1. orthorhombic Al2TiO5(010) covered by cubic Ag(110): r²SCAN+rVV10 (remark: this method failed a lab check: work of separation) work of separation W_sep 0.732 J m⁻²
2. Pm-3m Ba3SnO(110) on Cmcm LaRh(010): r²SCAN+rVV10 work of separation W_sep 0.631 J m⁻², minimum interfacial distance 2.95 Å, contact potential difference Φ(Ba3SnO) − Φ(LaRh) -1.11 eV